Calculated properties

Task: estimate the r²SCAN result for cubic IrNbTaZr (F-43m, cubic).
Answer: colour CIELAB (L*) 81, colour CIELAB (a*) -1, colour CIELAB (b*) -2 and colour CIELAB (C*) 2

Task: estimate the r²SCAN result for cubic CuPdRuGe (F-43m, cubic).
Answer: colour CIELAB (L*) 74, colour CIELAB (a*) 4, colour CIELAB (b*) -5 and colour CIELAB (C*) 6

Task: estimate the r²SCAN result for monoclinic CuLi3P3 (C2/m, monoclinic).
Answer: colour CIELAB (L*) 59, colour CIELAB (a*) -3, colour CIELAB (b*) -1 and colour CIELAB (C*) 3

Task: estimate the r²SCAN result for tetragonal Ga2Mg6Ca (P4/mmm, tetragonal).
Answer: colour CIELAB (L*) 89, colour CIELAB (a*) 1, colour CIELAB (b*) 0.00 and colour CIELAB (C*) 1

Task: estimate the r²SCAN+rVV10 result for LaYAsSe (R3m).
Answer: colour CIELAB (L*) 54, colour CIELAB (a*) -8, colour CIELAB (b*) -9 and colour CIELAB (C*) 12

Q: What does r²SCAN give for cubic In5MgS8 (F-43m, cubic)?
A: The colour CIELAB (L*) is 48, the colour CIELAB (a*) is -2, the colour CIELAB (b*) is -9 and the colour CIELAB (C*) is 9.

Q: What does r²SCAN give for Hf2WZn (P4/mmm)?
A: The colour CIELAB (L*) is 72, the colour CIELAB (a*) is 2, the colour CIELAB (b*) is 1 and the colour CIELAB (C*) is 2.

Task: estimate the r²SCAN result for orthorhombic PdY (Pnma, orthorhombic).
Answer: colour CIELAB (L*) 76, colour CIELAB (a*) 1, colour CIELAB (b*) 6 and colour CIELAB (C*) 6

Task: estimate the r²SCAN result for tetragonal ZnCuHfSc (P4mm, tetragonal).
Answer: colour CIELAB (L*) 75, colour CIELAB (a*) 1, colour CIELAB (b*) 4 and colour CIELAB (C*) 4

Q: What does r²SCAN give for tetragonal Fe2ThSi2 (I4/mmm, tetragonal)?
A: The colour CIELAB (L*) is 75, the colour CIELAB (a*) is 1, the colour CIELAB (b*) is 3 and the colour CIELAB (C*) is 3.

Q: What does r²SCAN give for orthorhombic ZnIr6Hf5 (Immm, orthorhombic)?
A: The colour CIELAB (L*) is 75, the colour CIELAB (a*) is 1, the colour CIELAB (b*) is 3 and the colour CIELAB (C*) is 3.

Q: What does r²SCAN give for tetragonal Ni3Co5 (I-4m2, tetragonal)?
A: The colour CIELAB (L*) is 82, the colour CIELAB (a*) is 3, the colour CIELAB (b*) is -1 and the colour CIELAB (C*) is 3.

Q: What does r²SCAN give for LaNiIrSnP (P4/nmm)?
A: The colour CIELAB (L*) is 77, the colour CIELAB (a*) is 0.00, the colour CIELAB (b*) is 7 and the colour CIELAB (C*) is 7.

Task: estimate the r²SCAN result for cubic AuAg4Sr (F-43m, cubic).
Answer: colour CIELAB (L*) 84, colour CIELAB (a*) 1, colour CIELAB (b*) 6 and colour CIELAB (C*) 6

Q: What does r²SCAN+rVV10 give for rhombohedral uranium antimonide (USb) (R-3m, rhombohedral)?
A: The colour CIELAB (L*) is 67, the colour CIELAB (a*) is 2, the colour CIELAB (b*) is -1 and the colour CIELAB (C*) is 2.

Q: What does r²SCAN give for tetragonal CuPt2Ge (P4/mmm, tetragonal)?
A: The colour CIELAB (L*) is 76, the colour CIELAB (a*) is 2, the colour CIELAB (b*) is -4 and the colour CIELAB (C*) is 5.

Task: estimate the r²SCAN+rVV10 result for TlInBi (P-6m2).
Answer: colour CIELAB (L*) 85, colour CIELAB (a*) 1, colour CIELAB (b*) -8 and colour CIELAB (C*) 8

Q: What does r²SCAN give for YRhGe2 (R-3m)?
A: The colour CIELAB (L*) is 70, the colour CIELAB (a*) is 8, the colour CIELAB (b*) is 1 and the colour CIELAB (C*) is 8.

Task: estimate the r²SCAN result for Y5PtIn2 (Pbam).
Answer: colour CIELAB (L*) 77, colour CIELAB (a*) 2, colour CIELAB (b*) 10 and colour CIELAB (C*) 10

Q: What does r²SCAN give for orthorhombic Ru2CaB6 (Immm, orthorhombic)?
A: The colour CIELAB (L*) is 77, the colour CIELAB (a*) is 0.00, the colour CIELAB (b*) is 10 and the colour CIELAB (C*) is 10.

Q: What does r²SCAN+rVV10 give for CeTe (Fm-3m)?
A: The colour CIELAB (L*) is 56, the colour CIELAB (a*) is 27, the colour CIELAB (b*) is 24 and the colour CIELAB (C*) is 36.

Q: What does r²SCAN give for Y2CuSn4 (Amm2)?
A: The colour CIELAB (L*) is 79, the colour CIELAB (a*) is 0.00, the colour CIELAB (b*) is 2 and the colour CIELAB (C*) is 2.

Q: What does r²SCAN give for rhombohedral NbSc12C7 (R-3, rhombohedral)?
A: The colour CIELAB (L*) is 70, the colour CIELAB (a*) is -2, the colour CIELAB (b*) is 9 and the colour CIELAB (C*) is 9.

Q: What does r²SCAN give for rhombohedral Al4Pt3Rh (R3, rhombohedral)?
A: The colour CIELAB (L*) is 75, the colour CIELAB (a*) is 1, the colour CIELAB (b*) is 8 and the colour CIELAB (C*) is 8.

Task: estimate the r²SCAN result for Y3Pd7Si4 (C2/m).
Answer: colour CIELAB (L*) 75, colour CIELAB (a*) 0.00, colour CIELAB (b*) 1 and colour CIELAB (C*) 1

Task: estimate the r²SCAN result for orthorhombic GaNi2Y2 (Cmmm, orthorhombic).
Answer: colour CIELAB (L*) 79, colour CIELAB (a*) 2, colour CIELAB (b*) 4 and colour CIELAB (C*) 4

Q: What does r²SCAN give for orthorhombic Ir2BaGe2 (Fddd, orthorhombic)?
A: The colour CIELAB (L*) is 69, the colour CIELAB (a*) is -3, the colour CIELAB (b*) is 1 and the colour CIELAB (C*) is 3.

Task: estimate the r²SCAN result for ThRu2Si2 (I4/mmm).
Answer: colour CIELAB (L*) 72, colour CIELAB (a*) 0.00, colour CIELAB (b*) 4 and colour CIELAB (C*) 4

Q: What does r²SCAN give for Rh2Pt2Zn (C2/m)?
A: The colour CIELAB (L*) is 88, the colour CIELAB (a*) is 0.00, the colour CIELAB (b*) is 2 and the colour CIELAB (C*) is 2.

Task: estimate the r²SCAN result for tetragonal Cu6SrAs4 (I4/mmm, tetragonal).
Answer: colour CIELAB (L*) 67, colour CIELAB (a*) 8, colour CIELAB (b*) 1 and colour CIELAB (C*) 8

Task: estimate the r²SCAN+rVV10 result for EuAgSb (P63/mmc).
Answer: colour CIELAB (L*) 76, colour CIELAB (a*) -4, colour CIELAB (b*) -2 and colour CIELAB (C*) 5

Q: What does r²SCAN give for orthorhombic Rh3Fr2O4 (Fmmm, orthorhombic)?
A: The colour CIELAB (L*) is 57, the colour CIELAB (a*) is 15, the colour CIELAB (b*) is 38 and the colour CIELAB (C*) is 41.